## CsLa$_{2}$F$_{7}$ (C2/c)
DFT (PBE) results
V/N: 18.6 Å3/atom

## Rb$_{2}$HgPdF$_{6}$ (Fm$\bar{3}$m)
hybrid DFT (HSE06) results
formation enthalpy: -2.04 eV atom⁻¹

## KMnBr3 (Pnma)
r2SCAN+U results
formation enthalpy: -1.57 eV atom⁻¹

## insoluble anhydrite (CaSO$_{4}$)
DD-r2SCANH results
calculated energy band gap: 10.54 eV